Simulation summary

crystal & symmetry & method & remark & hole mass (harmonic mean over directions) [m_e] \\
\hline
orthorhombic Ba₃B₂P₄ & P2₁2₁2₁, no. 19 & DFT (PBEsol) & - & 1.855 \\
Mg3Se2Te & P63mc & mBJ & - & 0.665 \\
orthorhombic Zn₄SSe₂Te & Ama2, no. 40 & GLLB-SC & - & 0.277 \\
monoclinic Lu₂Si₂O₇ (lutetium disilicate) & P2₁/m, no. 11 & DFT (PBEsol) & doubtful & 2.623 \\